Computed values

Task: estimate the transition-state theory on optB88-vdW//r2SCAN+rVV10 result for the reaction InMe3 → InCH3* + CH3* + CH3* (in which further bonds part too; InMe3 = trimethylindium) on clean (110) surface of molybdenum (at a gas pressure of 10 Pa, in a 1.12 nm² simulation cell) (remark: r2SCAN+rVV10 missed its lab check on sticking probabilities; an upper limit; no saddle was found).
Answer: base-10 logarithm of the reactive sticking coefficient, 250 °C 0.0

Task: estimate the transition-state theory on HSE06-D3(BJ)//r2SCAN+rVV10 result for the reaction MoO2Cl* + H2 → MoHO2* + HCl on amorphous HfO2 (6.7 OH per nm²) that has undergone O-H* + MoO2Cl2 → O-MoO2Cl* + HCl (at a gas pressure of 10 Pa, in a 1.19 nm² simulation cell) (remark: not checked against measurements; no saddle was found; one patch of a glass that a learned potential made).
Answer: base-10 logarithm of the reactive sticking coefficient, 250 °C -14.2

Task: estimate the transition-state theory with Eckart tunneling on ωB97M-V//ωB97X-D3(BJ) result for the gas-phase protolysis Ru(EtCp)(dmpd) + HCl → Ru(dmpd)Cl + EtCpH (EtCpH: 1-ethylcyclopentadiene, dmpd: 2,4-dimethylpentadienyl) (remark: this method missed its lab check on rates).
Answer: decadic logarithm of the fraction of reactive collisions in the infinite-pressure limit at 100 °C -21.0, decadic logarithm of the fraction of reactive collisions in the infinite-pressure limit at 200 °C -17.5, decadic logarithm of the fraction of reactive collisions in the infinite-pressure limit at 300 °C -15.3 and decadic logarithm of the fraction of reactive collisions in the infinite-pressure limit at 400 °C -13.6

Q: What does transition-state theory with Eckart tunneling on ωB97M-V//ωB97X-D3(BJ) give for the gas-phase reaction Ru(C2H5)Cp(CO)2 + Si(OH)(OSiH3)3 → RuCp(OH)(CO)2 + Si(OSiH3)3(CH2CH3) (second reactant: a molecular model of a lone silanol; surface modeled: silica) (remark: not checked against measurements)?
A: The decadic logarithm of the fraction of reactive collisions in the infinite-pressure limit at 100 °C is -39.7, the decadic logarithm of the fraction of reactive collisions in the infinite-pressure limit at 200 °C is -33.1, the decadic logarithm of the fraction of reactive collisions in the infinite-pressure limit at 300 °C is -28.8 and the decadic logarithm of the fraction of reactive collisions in the infinite-pressure limit at 400 °C is -25.8.

Task: estimate the transition-state theory on r2SCAN+rVV10 result for the reaction Mo(PhEt)2 → C16H19Mo* + H* (by C-H scission, on the surface's metal atoms; Mo(PhEt)2 = bis(ethylbenzene)molybdenum) at a full inhibitor layer of 3-hexyne (bound by hexyne → C6H9* + ½ H2; 2.8 per nm²), less one molecule per cell, on bare TiN(100) surface (at a gas pressure of 10 Pa, in a 1.78 nm² simulation cell) (remark: not checked against measurements; a structure isn't fully relaxed; an unconfirmed saddle; with estimated vibrations).
Answer: base-10 logarithm of the reactive sticking coefficient, 250 °C -8.9

Task: estimate the transition-state theory on rev-vdW-DF2//r2SCAN+rVV10 result for the reaction RuO4 → RuO3* + O* at a full inhibitor layer of (dimethylamino)trimethylsilane (bound by SiMe3(NMe2) → SiC5H14N* + ½ H2; 1.9 per nm²) on clean (0001) surface of ruthenium (at a gas pressure of 10 Pa, in a 1.57 nm² simulation cell) (remark: not checked against measurements; from a constrained structure, not a true saddle; the inhibitors move aside, over an unknown barrier; with estimated vibrations).
Answer: base-10 logarithm of the reactive sticking coefficient, 250 °C 0.0

Q: What does transition-state theory with Eckart tunneling on ωB97M-V//ωB97X-D3(BJ) give for the gas-phase oxidative addition CuCp + NH3 → CuH(NH2)Cp (remark: this method missed its lab check on rates; needs a change of spin, so may be far slower; may be far slower at low pressure; the pair may be trapped as a complex; a path in another spin may be far faster)?
A: The log_10 Pr (reaction probability per collision, triplet path, HPL, 100 °C) is -35.5, the log_10 Pr (reaction probability per collision, triplet path, HPL, 200 °C) is -28.6, the log_10 Pr (reaction probability per collision, triplet path, HPL, 300 °C) is -24.0 and the log_10 Pr (reaction probability per collision, triplet path, HPL, 400 °C) is -20.7.

Q: What does transition-state theory on r2SCAN+rVV10 give for the reaction C4H10O3P* + H2O → BuPO3H2 + OH* at a full inhibitor layer of butylphosphonic acid (bound by BuPO3H2 + OH* → PC4H10O3* + H2O; 4.7 per nm²) on amorphous Ta2O5 film surface with an areal OH density of 4.7/nm² (at a gas pressure of 10 Pa, in a 1.27 nm² simulation cell) (remark: this method missed its lab check on layers' densities and losses; a higher saddle may lie on the way; no saddle was found; one patch of a glass that a learned potential made; the barrier from the intact adsorbed state is unknown; the reference surface relaxed to a lower form; the slab has a lower form)?
A: The base-10 logarithm of the reactive sticking coefficient, 250 °C is -9.3.